At the r2SCAN level, an O atom (bonded to 2 In and 1 Zn; 3.42 Å from the defect) at interstitial H (charge -1; as H on metal; nearest metals Zn at 1.8 Å, In at 2.0 Å, Ga at 2.8 Å, Ga at 3.1 Å and In at 3.2 Å) in InGaZnO4 with an amorphous structure (remark: not checked against measurements; a learned potential made the glass; usually not the lowest form at this charge; without the cell's charged background, about 0.2 eV higher per unit of positive charge; with the core hole its sign may differ) shows an O 1s binding energy shift without final-state effects, relative to the O average in the defect-free film of -0.15 eV and an O 1s binding energy shift in the initial-state approximation, relative to the same atom without the defect of 0.07 eV.
At the r2SCAN level, an O atom (bonded to 1 Ga and 2 Zn; to 1 Ga and 3 Zn without the defect; 2.93 Å from the defect) at an O vacancy holding two H (charge 0; as two H on metals; the missing O was bonded to 1 Ga and 3 Zn; nearest metals Zn at 2.0 Å, Zn at 2.1 Å, Ga at 2.6 Å, Zn at 2.8 Å and Zn at 3.3 Å) in amorphous In-Ga-Zn-O (In:Ga:Zn = 1:3:6) (remark: not checked against measurements; a learned potential made the glass; with the core hole its sign may differ) shows an O 1s binding energy shift without final-state effects, relative to the O average in the defect-free film of -0.91 eV and an O 1s binding energy shift in the initial-state approximation, relative to the same atom without the defect of -0.75 eV.
At the r2SCAN level, an O atom (bonded to 3 Ga; 2.70 Å from the defect) at an O vacancy holding two H (charge 0; as two H on metals; the missing O was bonded to 1 In and 2 Ga; nearest metals Ga at 2.1 Å, Ga at 2.4 Å, In at 2.5 Å, Ga at 2.9 Å and Ga at 3.3 Å) in amorphous In-Ga-Zn-O (In:Ga:Zn = 1:4:1) (remark: not checked against measurements; a learned potential made the glass; with the core hole its sign may differ) shows an O 1s binding energy shift without final-state effects, relative to the O average in the defect-free film of 0.11 eV and an O 1s binding energy shift in the initial-state approximation, relative to the same atom without the defect of -0.43 eV.
At the r2SCAN level, an O atom (bonded to 3 In; to 4 In without the defect; 2.10 Å from the defect) at an O vacancy (charge +2; the missing O was bonded to 2 In and 1 Zn; nearest metals In at 2.3 Å, In at 2.6 Å, Zn at 2.8 Å, Ga at 2.9 Å and Ga at 3.4 Å) in amorphous In-Ga-Zn-O (In:Ga:Zn = 3:2:1) (remark: not checked against measurements; a learned potential made the glass; without the cell's charged background, about 0.2 eV higher per unit of positive charge; with the core hole its sign may differ) shows an O 1s binding energy shift without final-state effects, relative to the O average in the defect-free film of 0.88 eV and an O 1s binding energy shift in the initial-state approximation, relative to the same atom without the defect of 0.35 eV.
According to r2SCAN, an O atom (bonded to 2 In, 1 Ga and 1 Zn; 3.85 Å from the defect) at interstitial H (charge -1; as H on metal; nearest metals Zn at 1.7 Å, Ga at 1.7 Å, Zn at 2.9 Å, Zn at 3.0 Å and In at 3.3 Å) in amorphous In-Ga-Zn-O (In:Ga:Zn = 1:1:2) (remark: not checked against measurements; a learned potential made the glass; usually not the lowest form at this charge; includes a lasting rearrangement of the glass; without the cell's charged background, about 0.2 eV higher per unit of positive charge; with the core hole its sign may differ) has an O 1s binding energy shift without final-state effects, relative to the O average in the defect-free film of 0.22 eV and an O 1s binding energy shift in the initial-state approximation, relative to the same atom without the defect of -0.15 eV.
According to r2SCAN, an O atom (bonded to 2 Ga and 1 Zn; 3.41 Å from the defect) at an O vacancy (charge +2; the missing O was bonded to 2 Ga and 1 Zn; nearest metals Zn at 1.6 Å, Ga at 2.4 Å, Ga at 2.7 Å, Zn at 3.5 Å and Ga at 3.5 Å) in amorphous In-Ga-Zn-O (In:Ga:Zn = 2:3:1) (remark: not checked against measurements; a learned potential made the glass; without the cell's charged background, about 0.2 eV higher per unit of positive charge; with the core hole its sign may differ) has an O 1s binding energy shift without final-state effects, relative to the O average in the defect-free film of 0.23 eV and an O 1s binding energy shift in the initial-state approximation, relative to the same atom without the defect of 0.38 eV.
According to r2SCAN, an O atom (bonded to 3 In and 1 Zn; 2.71 Å from the defect) at an O vacancy holding one H (charge +1; as H on metal; the missing O was bonded to 3 In and 1 Zn; nearest metals In at 2.0 Å, In at 2.3 Å, In at 2.5 Å, Zn at 2.6 Å and Zn at 2.6 Å) in amorphous InZnO_x (In/Zn = 1/1) (remark: not checked against measurements; a learned potential made the glass; without the cell's charged background, about 0.2 eV higher per unit of positive charge; with the core hole its sign may differ) has an O 1s binding energy shift without final-state effects, relative to the O average in the defect-free film of 0.35 eV and an O 1s binding energy shift in the initial-state approximation, relative to the same atom without the defect of -0.24 eV.
According to r2SCAN, an O atom (of a hydroxyl; neighbours In at 2.17 Å (which has 6 O), In at 2.21 Å (6 O), In at 2.34 Å (6 O); H at 1.007 Å; 1.01 Å from the defect) at interstitial H (charge -1; as a hydroxyl; nearest metals In at 2.4 Å, In at 2.6 Å, In at 2.7 Å, In at 2.8 Å and Ga at 3.1 Å) in amorphous In-Ga oxide (In:Ga = 2:1) (remark: not checked against measurements; a learned potential made the glass; metals trap two of the electrons, and in HSE06 such forms are almost never as stable as charge +1; without the cell's charged background, about 0.2 eV higher per unit of positive charge; with the core hole its sign may differ) has an O 1s binding energy shift without final-state effects, relative to the O average in the defect-free film of 0.86 eV and an O 1s binding energy shift in the initial-state approximation, relative to the same atom without the defect of 1.67 eV.